Simulation summary

θ-Al2O3 (C2/m), missing aluminum atom, 4-fold O-coordinated Al site, mean distance 1.77 Å, total magnetic moment 2 μB for q = -1 and 1 μB for q = -2, metastable configuration for q = -2 | HISS (remark: from an extrapolated curve; such barriers missed their lab check, and real ones can be far lower) | classical barrier to electron trapping by the defect in charge state -1, from configuration-coordinate curves 1.55 eV | classical barrier for hole capture at charge state -2 (configuration-coordinate diagram) 0.45 eV
Ge, substitutional palladium, net magnetization 1 μB (q = -1), 0 μB (q = -2) | HISS (remark: the spin is unsure; the carrier changes its orbital on the way; from an extrapolated curve; such barriers missed their lab check, and real ones can be far lower) | classical barrier for hole capture at charge state -2 (configuration-coordinate diagram) 0.61 eV